Computed values

Within r2SCAN, a Zn atom (bonded to 4 O and 1 H; to 4 O without the defect; 1.71 Å from the defect) at interstitial H (charge -1; as H on metal; nearest metals Ga at 1.6 Å, Zn at 1.7 Å, Ga at 3.1 Å, Ga at 3.1 Å and Ga at 3.1 Å) in low-density non-crystalline InGaZnO4 (mass density 5.53 g/cm³) (remark: such values missed their lab check; a learned potential made the glass; usually not the lowest form at this charge) is found to have a QCC C_Q for Zn-67 of 17.3 MHz and a quadrupolar asymmetry of 0.24.